Within RPBE//rev-vdW-DF2, the reaction Ir(hfac)(CO)2(g) + 5/4 N2H4(g) → Ir(s) + CF3CHO(g) + 2 HCN(g) + 3 CO(g) + 1/4 N2(g) + 3 HF(g) (hfac: hexafluoroacetylacetonate) (remark: this method missed its lab check, putting depositions too far uphill) is found to have a reaction energy from total electronic energies of 2.18 eV, a ΔG at 200 °C with each gas at 1 bar of -3.72 eV, a ΔG at 300 °C with each gas at 1 bar of -4.82 eV and a ΔG at 400 °C with each gas at 1 bar of -5.91 eV.
the gas-phase ligand-exchange reaction RhF₆ + BCl₃ → RhClF₅ + BCl₂F was studied in r2SCAN-D4//ωB97X-D3(BJ) (remark: not checked against measurements), where its enthalpy of reaction at 298 K equals -90.0 kJ/mol.
Within LC-ωPBE-D3(BJ)/SMD//B3LYP-D4, Si–N bond cleavage in Si(CH₂SiH₃)(OH)₂-NHSiH₃ (SiCN cluster model) by HF₂⁻ and NH₄⁺ in aqueous solution (3 further explicit waters, etchant at 1 mol/L, its parts already together, associative path) (remark: this method missed its lab check; ωB97M-V's Si-N barriers are far below those from measured etch rates) is found to have a Gibbs energy of activation at 25 °C taken as the largest increase from the reactants or any preceding minimum of 60.5 kJ/mol and a log10 k (Eyring, per bond, k in s⁻¹, 25 °C, 1 M preassociated etchant) of 2.2.
Within r2SCAN+rVV10, coplanar Se_S–V_S defect pair in 2D 2H-WS₂ (free-standing monolayer) (remark: not checked against measurements) is found to have a neutral formation energy referenced to solid Se and α-S of 3.54 eV.
the third transition state in the aqueous oxidation of the Si-Ge bond of SiH(OH)2-GeH3 (a cluster model of SiGe) by H2O2 with F⁻ (3 further explicit waters, etchant at 1 mol/L, its parts already together, multistep oxidation; at this point: Ge-O forms, O-O breaks and 2 H transfers) was studied in B3LYP-D4/C-PCM, where its distance between the central Si and the leaving Ge equals 4.282 Å and its magnitude of the imaginary frequency ν‡ equals 487 1/cm.
Within HSE, the C-Ta pair (C(O)–Ta(Hf)) in monoclinic hafnium dioxide (in its lowest form at each charge) (remark: the supercell may bias an open shell's anisotropy; not checked against measurements) is found to have a strain derivative of the defect formation energy, dE_f/dε, for biaxial tension in the (001) plane, q = -2, E_F at the VBM of -110 meV/% and a formation energy change per unit tensile strain under [100] uniaxial stress, q = -2, E_F at the valence band maximum of -113 meV/%.
An O atom (bonded to 3 Ga; 3.37 Å from the defect) at interstitial H (charge -1; as a hydroxyl; nearest metals Ga at 2.5 Å, In at 2.7 Å, Ga at 2.7 Å, Ga at 2.9 Å and Ga at 2.9 Å) in amorphous ternary oxide containing indium and gallium in a mole ratio of 1 to 5 was studied in r²SCAN (remark: not checked against measurements; a learned potential made the glass; metals trap two of the electrons, and in HSE06 such forms are almost never as stable as charge +1; without the cell's charged background, about 0.2 eV higher per unit of positive charge; with the core hole its sign may differ), where its ΔE_B(O 1s, initial state) with respect to the pristine-film O average equals 0.64 eV and its O 1s BE shift (initial state only, same atom, defective minus pristine) equals 0.04 eV.
Within RPBE//rev-vdW-DF2, O₃* → O₂* + O* on Ru(0001) precovered with 5.9 Cl/nm² (1.02 nm² cell) (remark: an adsorbed state may be short-lived; it may split as it lands; no saddle, as the path falls straight to the products; the top lies below the separated reactants or products) is found to have a forward barrier on the proposed reaction coordinate, measured from the adsorbed reactant of -0.01 eV.
A Ga atom (bonded to 4 O; 2.76 Å from the defect) at an O vacancy (charge 0; the missing O was bonded to 3 Ga; nearest metals Ga at 1.4 Å, Ga at 1.8 Å, Ga at 2.2 Å, Ga at 2.8 Å and Ga at 3.0 Å) in amorphous form of Ga₂O₃ was studied in r²SCAN (remark: such values missed their lab check; a learned potential made the glass), where its ⁷¹Ga NMR quadrupolar coupling parameter C_Q equals 13.4 MHz and its electric-field-gradient (EFG) asymmetry η equals 0.13.
The reaction Ge-S + NH3 → Ge-NH2 + H-S of one molecule with one Ge-S bond in amorphous GeS2 (at one 2.22 Å bond picked as typical, with the attacked Ge bonded to 4 S, and the leaving S to 2 Ge at an angle of 100° to the bond) was studied in rev-vdW-DF2 on r2SCAN+rVV10 geometries (remark: barely checked against measurements; a learned potential made the glass; other bonds change too; probably about 0.2 eV too low, to judge by coupled cluster on molecules; the highest of 2 saddles; includes the molecule's move from another atom, where it may react more easily), where its activation barrier ΔE‡ referenced to the molecule's most stable precursor state at the bond equals 1.11 eV.
Within r2SCAN+rVV10//rev-vdW-DF2, the reaction Si2Cl6* → 2 SiCl3* on Ni-terminated δ-Ni2Si(100) (axes b < a < c) precovered with 1.9 PF3 per nm² (1.05 nm² cell) (remark: the same calculation in rev-vdW-DF2 missed its lab check on clean surfaces' barriers; close to its periodic image, so may depend on the cell's size; only an estimate, as no saddle converged) is found to have an activation barrier relative to the adsorbed reactant of 0.65 eV and a reverse activation barrier from the separately adsorbed products of 2.91 eV.
Laᵢ migration in indium(III) phosphide (InP) (path: the lowest for long-range travel, charge +3) was studied in HSE, where its migration barrier E_m equals 0.95 eV.
Ti on Si's site with added H near the interface of nitrided SiO2 on the polar faces of 4H-SiC (3.1 Å into the 4H-SiC from interface 1, the Si face, (0001), of 4H-SiC against nitrided SiO2) was studied in r²SCAN (remark: one site in one model; one charge is only metastable; its depth differs with its charge; not checked against measurements), where its thermodynamic charge-state transition energy (-1/-2) measured from the valence band top of 4H-SiC equals 2.81 eV.
Ge substituting for Ga at the As core of the Lomer edge dislocation in gallium(III) arsenide (GaAs) (F4̄3m, #216) (Burgers vector 1/2⟨110⟩, line along ⟨110⟩, glide plane (001), core structure: 5/7 ring, one defect per 16.0 Å of line) was studied in HSE06 on r2SCAN geometries (remark: the same calculation in r2SCAN missed its lab check in Si; includes the potential of a charged line, which depends on the cell; the crystal between the cell's cores is strongly sheared), where its binding energy to the dislocation (positive = attractive) at a Fermi level 0.28 eV above the VBM equals 0.05 eV and its binding energy to the dislocation (positive = attractive) at a Fermi level 0.69 eV above the VBM equals 0.05 eV.
Within RPBE//rev-vdW-DF2, H₂O₂ decomposition (H₂O₂* → 2 OH*) on Rh(111) predosed with 1.9 EtCp per nm² (1.57 nm² cell) (remark: not checked against measurements) is found to have a reaction energy E_rxn, non-interacting separate adsorbates of -2.17 eV.
Within HSE, interstitial Rh in diamond cubic Si (Fd-3m) (charge +1, spin 1, about Td symmetry, nucleus: Si with 4 Si at 2.33 to 2.35 Å, 4.82 Å from the atom with the most spin, mean of 4 alike) (remark: the isotropic part lacks core polarization) is found to have an isotropic hyperfine constant a(²⁹Si) of 3.48 MHz and a silicon-29 dipolar hyperfine coupling constant (A∥ − A_iso)/2 of 0.23 MHz.